First-principles data

DFT (LDA) gives monoclinic W2Mo2S3Se5 [Pm] (ε_biax = +2.4% in the (001) plane) a harmonic mean of the directional hole effective masses of 0.734 m0. DFT (r2SCAN) predicts that cubic Na2NiF6 [Fm-3m] (remark: doubtful) has a harmonic mean of the directional hole effective masses of 5.241 m0. PBE+D3(BJ) gives rhombohedral In2TeSe [R3m] (ε_biax = -3% in the (0001) plane) a harmonic mean of the directional hole effective masses of 0.243 m0, a strain energy Es of 12.87 meV/atom and a mean in-plane normal stress in the tension-positive convention of -2.225 GPa. optB88-vdW predicts that monoclinic HfPtS4 [P2/m] has a harmonic mean of the directional hole effective masses of 0.583 m0. DFT (LDA) gives monoclinic AlBP2 [Pm] a harmonic mean of the directional hole effective masses of 0.355 m0. PW91 predicts that rhombohedral PbHgSSe [R3m] has a harmonic mean of the directional hole effective masses of 0.558 m0. TPSS predicts that monoclinic Ta2NbVO10 [Pm] has a harmonic mean of the directional hole effective masses of 2.499 m0. DFT (PBE) predicts that MgSiO3 ilmenite (ε_biax = -2% in the (0001) plane) (remark: doubtful) has a harmonic mean of the directional hole effective masses of 2.826 m0. DFT (r2SCAN) predicts that InAlN2 [P3m1] (+3% uniaxial strain along [0001]) has a harmonic mean of the directional hole effective masses of 0.457 m0. DFT (PBE) gives monoclinic GeSiO4 [C2] (remark: doubtful) a harmonic mean of the directional hole effective masses of 3.514 m0. DFT (r2SCAN) predicts that trigonal LaSc3O6 [P3m1] has a harmonic mean of the directional hole effective masses of 1.583 m0. DFT (PBEsol) gives orthorhombic LiBiZr2Se6 [Pmm2] a harmonic mean of the directional hole effective masses of 0.645 m0. DFT (LDA) gives orthorhombic SnGeSi2O8 [Imm2] (+2% (010) biaxial strain, out-of-plane dimension fixed) a harmonic mean of the directional hole effective masses of 1.306 m0. LAK predicts that monoclinic HfTi3O8 [Cm] (ε_biax = -1.5% in the (100) plane) (remark: doubtful) has a harmonic mean of the directional hole effective masses of 3.863 m0. DFT (r2SCAN) predicts that tetragonal LiAlO2 [P41212] has a harmonic mean of the directional hole effective masses of 2.566 m0. optB88-vdW gives cubic Pb2LaNbO6 [Fm-3m] a harmonic mean of the directional hole effective masses of 0.562 m0.